Calculated properties

* Si3Ge3N8 (space group Pm, No. 6), +0.75% equibiaxial strain in (010): PBEsol longest distance from Si to its first shell of neighbours 1.780 Å, strain normal to the (010) plane -0.333 %
* Pt7PdGeSi7 (space group Pm, No. 6), uniaxial [001] strain of +1.5%: r2SCAN longest distance from Si to its first shell of neighbours 2.898 Å, mean transverse strain -0.505 %